Simulation summary

With harmonic transition-state theory on r2SCAN+rVV10//rev-vdW-DF2, we obtain for the reaction CH2CH* → CH2* + CH* on Al-terminated RuAl(100) (remark: the same calculation in rev-vdW-DF2 missed its lab check on barriers) a log10 of the forward rate constant in s⁻¹ at 200 °C of -8.9, a log10 of the forward rate constant in s⁻¹ at 300 °C of -5.3, a log10 of the forward rate constant in s⁻¹ at 400 °C of -2.8 and a log10(k_rev/s⁻¹) at 300 °C, per site at unit coverages of 1.8.

With HSE06 on r2SCAN geometries, we obtain for an O atom (bonded to 1 In and 2 Ga at 1.84 to 2.17 Å) (the lower in coupling of 2 such) in a-InGaO (In:Ga = 1:2) (defect-free, melt-quenched sample 1) (remark: such values missed their lab check; a learned potential made the glass) a NQCC C_Q for ¹⁷O of -5.82 MHz.

With PBE0-D3(BJ)/SMD//B3LYP-D4 with 12 explicit outer waters, we obtain for the complexation equilibrium [Co(H2O)6]²⁺ + C4H4O4²⁻ ⇌ [Co(C4H4O4)(H2O)5] + H2O in water (ligand, in any protonation state: succinate) (remark: the same calculation in ωB97M-V/SMD missed its lab check; the method's mean absolute error on like measurements is 2.2 log units) a log10 of the association constant at 25 °C of 7.5.

Calculations on the gas-phase reaction ScBr3 → ScBr2 + Br with ωB97M-V//PBE0-D3(BJ) (remark: not checked against measurements; unsure, as CCSD(T) disagrees) yield an enthalpy of bond dissociation at 298 K of 407.7 kJ mol⁻¹, a ΔG (298 K, 1 bar) of 367 kJ mol⁻¹, a ΔG (500 K, 1 bar) of 337 kJ mol⁻¹ and a ΔG (700 K, 1 bar) of 307 kJ mol⁻¹.

With HSE06 on r2SCAN+rVV10 geometries, we obtain for an unsupported (100) nanosheet comprising 5 cationic layers of c-ZrO2 (Fm-3m) (uncovered surfaces, symmetry kept fixed) (remark: not checked against measurements; keeps its phase only while its symmetry is held; the k-mesh can miss a band edge) a bulk-referenced electron affinity (average of the two surfaces) of 3.70 eV.

Calculations on a Ga atom (bonded to 5 O; to 4 O without the defect; 2.38 Å from the defect) at interstitial H (charge +1; as a hydroxyl; nearest metals Ga at 2.4 Å, In at 2.7 Å, In at 2.8 Å, Ga at 2.9 Å and Zn at 3.0 Å) in amorphous indium gallium zinc oxide with an atomic ratio of In:Ga:Zn = 2:1:1 with HSE06 on r2SCAN geometries (remark: such values missed their lab check; a learned potential made the glass) yield a ⁷¹Ga QCC (C_Q) of -16.0 MHz.

With HSE06 ΔSCF on r2SCAN geometries, we obtain for a-GaZnO (Ga:Zn = 1:2) (defect-free, melt-quenched sample 2) (remark: such values missed their lab check; a learned potential made the glass) an offset of the mean oxygen 1s minus gallium 2p binding-energy difference from the crystalline beta-Ga2O3 value of -0.18 eV and a change in mean BE(O 1s) − mean BE(Zn 2p) vs. crystalline ZnO of -0.34 eV.

With r2SCAN ΔSCF on HSE06+D3(BJ) geometries, we obtain for an O atom (bonded to 2 Hf at 1.98 to 2.00 Å with an angle of 103°; 0.0 Å from the defect's centre; 1.6 Å into the amorphous HfO2 from the interface) at an O dangling bond (backed by two Hf) (charge -1; 1.6 Å into the amorphous HfO2 from the interface) in a stack of amorphous HfO2 on monolayer WSe2 (remark: atoms' shifts narrowly missed their lab check; one small model of the interface) an O 1s core-electron binding energy shift (ΔCEBE), zeroed at the interior average of the amorphous HfO2 film without the defect of -1.30 eV.

Calculations on the etch step CCl4(g) → CCl2 (on 2 Ni) + 2 Cl (each on 1 Si), where the CCl2 is held only through its Cl, with no bond from its C to the surface (CCl4 breaking its C-Cl bond) on bare NiSi(010), in the setting Pnma, whose b is the shortest axis (1.13 nm² cell) with rev-vdW-DF2//r2SCAN+rVV10 (remark: not checked against measurements; a far lower form of the product probably exists; a structure isn't fully relaxed; the surface is metastable, as it has a lower form) yield an energy of the product relative to the separated reactants of -1.96 eV.

Calculations on regular Al-O bond near the a-HfO2/a-Al2O3 interface (0.3 Å into the amorphous Al2O3 from interface 2, total charge 0, reaction: among the atoms of Al-O + H2, a step that breaks H-H and forms Hf-H, Hf-H and O-H) with RPBE (remark: one path at one site in one model; a more direct path may be much lower; not checked against measurements) yield a transition-state energy, ETS, with the bare neutral site and H2 in the gas phase as the energy zero of 2.57 eV.

With PBE0-D3(BJ)/SMD//B3LYP-D4, we obtain for the cleavage of the Y–O bond by HF in water for the YCl2(H2O)-OY(OH)2(H2O) cluster model of Y2O3 (plus 3 explicit H2O, etchant conc. 1 M, route beginning with attachment of the incoming group to the metal) (remark: this method missed its lab check; includes the metal's uptake of water; the metal may hold too few waters; forms with a further bridge, which can be much lower, were left out) a ΔG of the reactant complex vs. separated reactants (25 °C) of -95.4 kJ mol⁻¹, an activation free energy from the separated reactants to the first transition state (Y–F bond formation) at 25 °C of -70.8 kJ mol⁻¹, a relative free energy ΔG of IM1 at 25 °C (bond still intact, new ligand other than water at the metal centre, separated reactants taken as zero) of -112.7 kJ mol⁻¹, a Gibbs free energy of TS2 (2 H transfers) relative to the separated reactants at 25 °C of -82.4 kJ mol⁻¹, a ΔG(separated reactants → Int2) at 25 °C, with the bond still intact and a new ligand other than water on the metal of -76.3 kJ mol⁻¹ and a G(TS3, Y-O breaking) − ΣG(isolated reactants) at 25 °C of -77.0 kJ mol⁻¹.

With LAK on r2SCAN geometries, we obtain for a Ga atom (bonded to 4 O at 1.81 to 1.87 Å) (the lower in coupling of 2 such) in amorphous indium gallium zinc oxide with an atomic ratio of In:Ga:Zn = 1:1:4 (defect-free, melt-quenched sample 3) (remark: such values missed their lab check; a learned potential made the glass) a ⁷¹Ga QCC (C_Q) of -10.9 MHz.

Calculations on MoF6 adsorbed on bare a-Al2O3 (A = 1.11 nm² per cell) with transition-state theory on r2SCAN+rVV10 (remark: one patch of a glass that a learned potential made; the adsorbed molecule has a nearly broken bond) yield a kB T² d ln k_des/dT for molecular desorption at 250 °C of 2.52 eV, a log10 of the prefactor of molecular desorption in s⁻¹ at 250 °C of 17.9, a decadic logarithm of the molecular desorption rate constant in s⁻¹ at 150 °C of -12.1, a decadic logarithm of the molecular desorption rate constant in s⁻¹ at 250 °C of -6.3, a decadic logarithm of the molecular desorption rate constant in s⁻¹ at 350 °C of -2.4 and a decadic logarithm of the molecular desorption rate constant in s⁻¹ at 450 °C of 0.3.

Calculations on an O vacancy in amorphous In-Ga-Zn oxide (In:Ga:Zn = 3:1:1) (168-atom sample no. 4) with HSE06 (relaxed in HSE06) (remark: a learned potential made the glass; not checked against measurements; the RPA puts such levels lower in energy) yield an EC − ε(+2/0) with each charge state at its lowest-energy site of -0.25 eV.

Calculations on bis(tert-butylimido)bis(dimethylamido)molybdenum adsorbed on a full inhibitor layer of butylphosphonic acid (bound by BuPO3H2 + OH* → PC4H10O3* + H2O; 3.4 per nm²), less one molecule per cell, on amorphous SiO2 with 4.1 OH per nm² (1.45 nm² cell, gas at 10 Pa) with transition-state theory on HSE06-D3(BJ)//r2SCAN+rVV10 (remark: not checked against measurements; one patch of a glass that a learned potential made; the slab has a lower form; with estimated vibrations) yield a log10 of the equilibrium fractional coverage of the molecular (non-dissociated) precursor state at 250 °C, ignoring its reactions of -6.3.

With ωB97M-V//PBE0-D3(BJ), we obtain for the gas-phase reaction MoCl5(AsH3) → MoCl5 + AsH3 (remark: this method missed its lab check) an enthalpy of bond dissociation at 298 K of 41.8 kJ mol⁻¹, a ΔG (298 K, 1 bar) of 4 kJ mol⁻¹, a ΔG (500 K, 1 bar) of -23 kJ mol⁻¹ and a ΔG (700 K, 1 bar) of -50 kJ mol⁻¹.